* AgAl4InTe8 (space group C2, No. 5): r²SCAN net spin moment 0.00 μB/atom
* Co4H (space group P-3m1): r²SCAN net spin moment 1.37 μB/atom
* Fe5Pt3 (space group P4/mmm, No. 123): r²SCAN net spin moment 2.03 μB/atom
* NNb (space group P-62m, No. 189): r²SCAN net spin moment 0.00 μB/atom
* La3Mg4Si4 (space group Immm, No. 71): r²SCAN net spin moment 0.09 μB/atom
* CrNbO4 (space group C2/m): r²SCAN net spin moment 0.00 μB/atom
* Mg2MnPd5 (space group Pbam, No. 55): r²SCAN net spin moment 0.00 μB/atom
* Ge2O7Sr3 (space group I4/mmm, No. 139): r²SCANh net spin moment 0.00 μB/atom
* langasite-type Ba3Ga3O14Si2Ta: HSE06 net spin moment 0.00 μB/atom
* Bi2SiZn (space group P-4m2, No. 115): r²SCAN+rVV10 net spin moment 0.00 μB/atom
* ordered Mg0.5Cd0.5Te (space group P-4m2, No. 115): HSEsol net spin moment 0.00 μB/atom
* Ca2PbSnTe4 (space group R-3m, No. 166): r²SCAN+rVV10 net spin moment 0.00 μB/atom
* high-temperature La2O6W: r²SCAN net spin moment 0.00 μB/atom
* WB4 (space group P63/mmc): r²SCAN net spin moment 0.00 μB/atom
* HgTm2 (space group Pnma, No. 62): r²SCAN+rVV10 (remark: 4f moments left out) net spin moment 0.00 μB/atom
* GaNbRh2 (space group I4/mmm, No. 139): r²SCAN net spin moment 0.00 μB/atom
* Al3C3Tm (space group P63/mmc, No. 194): HSE06 (remark: 4f moments left out) net spin moment 0.00 μB/atom
* AcPt2In4 (space group Pnma): r²SCAN net spin moment 0.00 μB/atom
* CCoTm (space group P42/mmc, No. 131): r²SCAN+rVV10 (remark: 4f moments left out) net spin moment 0.00 μB/atom
* O4SiTi (space group Cmmm, No. 65): r²SCAN net spin moment 0.00 μB/atom
* Bi3Ni2 (space group R-3c, No. 167): r²SCAN+rVV10 net spin moment 0.00 μB/atom
* B2LaNi2 (space group C2/c, No. 15): r²SCAN net spin moment 0.00 μB/atom
* OsPt3Si4 (space group Pm, No. 6): r²SCAN net spin moment 0.00 μB/atom
* Ti3Ni4P4 (space group Pm): r²SCAN net spin moment 0.00 μB/atom
* Ti2Ge (space group I4/mcm): r²SCAN net spin moment 0.00 μB/atom
* O3Sn2Sr (space group P21/c, No. 14): r²SCAN+rVV10 net spin moment 0.00 μB/atom
* Al4As2O9 (space group Pbam, No. 55): r²SCAN net spin moment 0.00 μB/atom
* LiN3Si2 (space group Cmc21, No. 36): r²SCAN+rVV10 net spin moment 0.00 μB/atom
* CEr5Ge3 (space group P63/mcm, No. 193): r²SCAN (remark: 4f moments left out) net spin moment 0.00 μB/atom
* spinel Al2CdS4: r²SCAN net spin moment 0.00 μB/atom
* zircon-type ScAsO4 (space group I41/amd): r²SCAN0 net spin moment 0.00 μB/atom
* Ag6F12Sc (space group R-3, No. 148): r²SCAN (remark: the magnetic order is undecided) net spin moment 0.16 μB/atom